Calculated properties

1. (101) surface of α-cristobalite SiO2 with 4.9 Q³ silanols/nm², gain peak (mostly the bend of OH bonded to Si; the lower in wavenumber of 2 such) in the infrared difference spectrum (after less before, reacting groups only, field normal to the surface, 20 cm-1 line width) of the step O-H* + SiMe3(NC4H8) → O-SiMe2(NC4H8)* + CH4, supercell cross-section 1.6 nm²: r²SCAN+rVV10 (remark: such values missed their lab check in r2SCAN+rVV10; the product may have lower forms) harmonic frequency ω 1050 cm-1
2. Si(100)-(2×1), with one H on each dimer atom, band of the skeletal bend at N bonded to two C and Hf (mixed with the skeletal bend at Hf bonded to three N and Si; the 2nd highest in wavenumber of 3 such; one mode per cell) at the reacting site after the step Si-H* + Hf(NEt2)4 → Si-Hf(NEt2)3* + HNEt2, 1.2 nm² cell: rev-vdW-DF2 (remark: the product may have lower forms) harmonic frequency ω 468 cm-1